[GW (G0W0@r2SCAN)] Ba2ZnP2 (space group No. 72): computed VBM–CBM gap = 1.36 eV
[r2SCAN+rVV10] KEuPSe4 (space group No. 11): bulk modulus B0 = 21 GPa
[r2SCAN+rVV10] AgAu2GaTe4 (space group No. 121): hyperbolic bandwidth = 0.00 eV, average interband contribution to Im(ε) in the 800–2500 nm range = 14
[r2SCAN+rVV10] Cs6Au3ClF2 (space group No. 12): minimum Au–Au interatomic distance = 2.91 Å, Cs–F nearest-neighbor distance = 2.95 Å, Cs–Cl nearest-neighbor distance = 3.31 Å, Cs–Au nearest-neighbor distance = 3.40 Å
[r2SCAN+U+rVV10] Cs3RbMn2I8 (space group No. 164): computed min. direct gap = 3.72 eV, computed electronic band gap Eg with SOC included = 3.48 eV
[r2SCAN+rVV10] C14H10HgN6S2 (space group C2/c): hole eff. mass (b direction) = 14 m0, hole eff. mass (21° from bc-plane normal) = 14 m0, effective mass of holes in a direction inclined at 18° to [10−1] = 33 m0
[r2SCAN+rVV10] Cs2BeTiS4 (space group No. 70): E_hull = 7 meV atom⁻¹, E_coh per atom = 4.38 eV/atom, mass density = 3.22 g/cc
[DFT-r2SCAN] CsRbAgF4 (space group No. 63): saturation magnetization = 0.083 T, degree of spin polarisation at the Fermi energy = -85 %
[r2SCAN+rVV10] KLaSiS4 (space group P21/m): elastic stiffness constant C11 = 61.0 GPa, elastic stiffness constant C12 = 17.9 GPa, elastic stiffness constant C13 = 16.8 GPa, elastic stiffness constant C22 = 69.3 GPa, elastic stiffness constant C23 = 10.6 GPa, elastic stiffness constant C33 = 41.7 GPa
[DFT-r2SCAN] Hf2Ir3Al9 (space group No. 63): volume-normalized absorption cross section of a small nanosphere in water (400–700 nm) = 9.4 μm²/μm³, volume-normalized absorption cross section of a small nanosphere in water (700–1350 nm) = 2.6 μm²/μm³
[DFT-r2SCAN] Ba3In2Al2 (space group C2/m) (remark: metallic, and in good metals electrons carry most of the heat): B/G = 1.57, longitudinal elastic wave velocity (vl) = 3.37 km/s, transverse acoustic velocity = 1.98 km/s, average acoustic velocity = 2.19 km/s, characteristic Debye temperature Θ = 196 K, minimum lattice thermal conductivity κ_min = 0.37 W m-1 K-1
[DFT-r2SCAN] Ra3Yb4O9 (space group No. 155): electron DOS effective mass = 16 m0, effective density of states in the conduction band at 300 K = 1.6e+21 cm⁻³, splitting between the lowest CB and the next like-spin CB = 0.00 eV, separation between the spin-up and spin-down conduction band minima = 2.32 eV, valence-band hole effective mass = 3.6 m0, density of states effective mass of holes = 2.1 m0
[DFT-r2SCAN] Ce2GdRu2 (space group No. 15): absolute value of eQV_zz/h at the ruthenium nucleus = 167 MHz, highest-frequency Ru NQR line = 46.3 MHz
[DFT-r2SCAN] ScZnIn2 (space group No. 40): ωp = 4.25 eV, vF,rms = 6.85 ×10⁵ m/s, ρ0λ product = 19.6 ×10⁻¹⁶ Ω m², min. plasma freq. = 4.13 eV, ωp,max = 4.33 eV, ρλ product along the best axis = 18.2 ×10⁻¹⁶ Ω m²
[r2SCAN+rVV10] C15H13N3O4 (space group No. 4): mean net atomic charge of C from Bader analysis = 0.21 e, mean net atomic charge of H from Bader analysis = 0.12 e, mean net atomic charge of O from Bader analysis = -0.85 e, mean net atomic charge of N from Bader analysis = -0.42 e
[r2SCAN+U] TlCeIn2Br6 (space group No. 146): E_hull = 50 meV atom⁻¹, mass density = 4.38 g/cc
[DFT-r2SCAN] Hf2Ni3CuIn2 (space group No. 156): Hf 5d partial density of states at the Fermi level per eV per Hf atom = 0.57, Ni 3d partial density of states at the Fermi level per eV per Ni atom = 0.38, Cu 3d partial density of states at the Fermi level per eV per Cu atom = 0.092, In 5s partial density of states at the Fermi level per eV per In atom = 0.015, In 5p partial density of states at the Fermi level per eV per In atom = 0.34
[r2SCAN shifted to the HSE06 gap] NaLi3Zr2S6 (space group C2/m): n(589 nm) at 6° from c = 2.57, refractive index at 589 nm for light polarized almost perpendicular to the bc plane = 2.78, refractive index n along [010] at λ = 589 nm = 2.89
[r2SCAN shifted to the HSE06 gap] BaCuH3 (space group No. 36): long-wavelength limit of the optical refractive index n∞ = 2.30, electronic part of the relative permittivity (εel) = 5.31, refractive index n (λ = 589 nm) = 2.54, static electronic birefringence = 0.027, double refraction for 589 nm light = 0.039, energy at which direct absorption first reaches 1 per micrometre = 2.73 eV
[DFT-r2SCAN] LaRh2IrGa4 (space group No. 166): interband ε2 at 3 eV = 11, interband ε2 at 5 eV = 7.5
[DFT-r2SCAN] CaIr2Ge2 (space group No. 139): Ir–Ge nearest-neighbor distance = 2.45 Å, Ca–Ge nearest-neighbor distance = 3.21 Å
[DFT-r2SCAN] ZrCo5B2 (space group No. 71): absolute value of eQV_zz/h at the boron nucleus = 0.444 MHz, highest-frequency B NQR line = 0.222 MHz
[DFT-r2SCAN] RhZn2Ge2 (space group No. 12): Rh-site Vzz = 5.52 ×10²¹ V/m², electric field gradient asymmetry η at the rhodium nucleus = 0.36
[r2SCAN+U] CeTaV2O6 (space group No. 146): net spin moment = 0.10 μB per atom